Within DFT (r2SCAN), the W/TiN/W trilayer of bcc W(110) and N-terminated rock-salt TiN(111), 3 atomic planes thick (bottom-up, matched 10:9:10 in-plane cells, ≤ 1.3% lattice strain, aligned close-packed directions) (remark: this method missed its lab check; an idealized interface) is found to have a work of adhesion (between the TiN and the upper W) of 3.97 J/m².